Simulation summary

We ran r2SCAN on F_i-Li_Ga in wurtzite GaN (P6_3mc, hexagonal) (q = -1) (remark: such values missed their lab check, which had only other elements) and found that its initial-state Ga 2p core-level shift (CLS) in binding energy vs. pristine bulk, mean over 2 atoms 3.0 Å from the defect centre is -0.63 eV, its initial-state Ga 2p BE shift vs. pristine bulk (one atom, 3.1 Å from defect center) is -0.04 eV, its initial-state Ga 2p BE shift vs. pristine bulk (one atom, 3.2 Å from defect center) is -0.08 eV, its initial-state Ga 2p core-level binding energy shift relative to pristine bulk for an atom 3.3 Å from the defect center (3rd highest value among 3 inequivalent site types at that distance) is -0.71 eV, its mean initial-state Ga 2p binding energy shift from the pristine crystal for 2 atoms at 3.3 Å from the defect centre, 2nd highest in value of 3 inequivalent sets there is -0.64 eV and its initial-state Ga 2p ΔBE referenced to the defect-free host (1 atom, distance to defect center 3.3 Å, algebraic maximum over 3 nonequivalent sites at that distance) is -0.08 eV.